Crystal, Space group, Theory, Remark, net magnetization [Bohr magnetons per atom]
orthorhombic Mn3AlB4, No. 47, r2SCAN, -, 0.00
Li3CuMn8O16, Pmm2, r2SCAN+U, the magnetic order is undecided, 0.71